Computed values

With r2SCAN+rVV10 shifted to the HSE06 gap, we obtain for Sc2Te3 (P21/m, monoclinic) a long-wavelength limit of the optical refractive index n∞ of 3.26, an electronic part of the relative permittivity (εel) of 10.6, an index of refraction at 589 nm of 3.79, a zero-frequency electronic birefringence Δn(0) of 0.196, a Δn(589 nm) of 0.149 and a photon energy hν at the 1 per micron onset of direct absorption of 1.35 eV.
Calculations on PbYbF7 (P21, monoclinic) with r2SCAN shifted to the HSE06 gap yield a long-wavelength limit of the optical refractive index n∞ of 1.49, an electronic part of the relative permittivity (εel) of 2.23, an index of refraction at 589 nm of 1.50, a zero-frequency electronic birefringence Δn(0) of 0.018, a Δn(589 nm) of 0.019 and an Abbe value of 77.
With r2SCAN+rVV10 shifted to the HSE06 gap, we obtain for C12H16Br2 (P21/c) a long-wavelength limit of the optical refractive index n∞ of 1.84, an electronic part of the relative permittivity (εel) of 3.37, an index of refraction at 589 nm of 1.89, a zero-frequency electronic birefringence Δn(0) of 0.255, a Δn(589 nm) of 0.311 and an Abbe value of 18.
With r2SCAN shifted to the HSE06 gap, we obtain for CaY2F8 (C2/m, monoclinic) a long-wavelength limit of the optical refractive index n∞ of 1.53, an electronic part of the relative permittivity (εel) of 2.34, an index of refraction at 589 nm of 1.54, a zero-frequency electronic birefringence Δn(0) of 0.036, a Δn(589 nm) of 0.037 and an Abbe value of 100.
Calculations on K3Ba2WO6 (P-1, triclinic) with r2SCAN+U shifted to the HSE06 gap yield a long-wavelength limit of the optical refractive index n∞ of 1.97, an electronic part of the relative permittivity (εel) of 3.88, an index of refraction at 589 nm of 1.98, a zero-frequency electronic birefringence Δn(0) of 0.082, a Δn(589 nm) of 0.185 and a photon energy hν at the 1 per micron onset of direct absorption of 1.56 eV.
Calculations on GeF4 (I-43m, cubic) with r2SCAN+rVV10 shifted to the HSE06 gap yield a long-wavelength limit of the optical refractive index n∞ of 1.39, an electronic part of the relative permittivity (εel) of 1.93, an index of refraction at 589 nm of 1.40, an Abbe value of 88, a photon energy hν at the 1 per micron onset of direct absorption of 8.26 eV and a theoretical energy difference ΔE (absorption onset minus band gap) of 0.31 eV.
With r2SCAN shifted to the HSE06 gap, we obtain for Rb3TlPu2O9 (P-3m1, trigonal) a long-wavelength limit of the optical refractive index n∞ of 2.55, an electronic part of the relative permittivity (εel) of 6.52, an index of refraction at 589 nm of 3.57, a zero-frequency electronic birefringence Δn(0) of 0.027, a Δn(589 nm) of 0.474 and a photon energy hν at the 1 per micron onset of direct absorption of 1.83 eV.
With r2SCAN+rVV10 shifted to the HSE06 gap, we obtain for RbSrMgBr5 (C2/c, monoclinic) a long-wavelength limit of the optical refractive index n∞ of 1.66, an electronic part of the relative permittivity (εel) of 2.75, an index of refraction at 589 nm of 1.68, a zero-frequency electronic birefringence Δn(0) of 0.012, a Δn(589 nm) of 0.013 and an Abbe value of 37.
With r2SCAN+rVV10 shifted to the HSE06 gap, we obtain for Rb3U2NpSe6 (C2/m, monoclinic) a long-wavelength limit of the optical refractive index n∞ of 2.54, an electronic part of the relative permittivity (εel) of 6.43, an index of refraction at 589 nm of 2.06, a zero-frequency electronic birefringence Δn(0) of 0.464, a Δn(589 nm) of 0.275 and a photon energy hν at the 1 per micron onset of direct absorption of 1.23 eV.
With r2SCAN shifted to the HSE06 gap, we obtain for LiMoO2(AsO4) (P21) a long-wavelength limit of the optical refractive index n∞ of 1.95, an electronic part of the relative permittivity (εel) of 3.81, an index of refraction at 589 nm of 2.00, a zero-frequency electronic birefringence Δn(0) of 0.107, a Δn(589 nm) of 0.114 and an Abbe value of 26.
With r2SCAN shifted to the HSE06 gap, we obtain for AgPtO2 (C2/m, monoclinic) a long-wavelength limit of the optical refractive index n∞ of 3.16, an electronic part of the relative permittivity (εel) of 9.98, an index of refraction at 589 nm of 4.01, a zero-frequency electronic birefringence Δn(0) of 0.612, a Δn(589 nm) of 1.409 and a photon energy hν at the 1 per micron onset of direct absorption of 1.87 eV.
With r2SCAN+rVV10 shifted to the HSE06 gap, we obtain for (ClF2)(BF4) (P21/c, monoclinic) a long-wavelength limit of the optical refractive index n∞ of 1.50, an electronic part of the relative permittivity (εel) of 2.26, an index of refraction at 589 nm of 1.52, a zero-frequency electronic birefringence Δn(0) of 0.179, a Δn(589 nm) of 0.191 and an Abbe value of 47.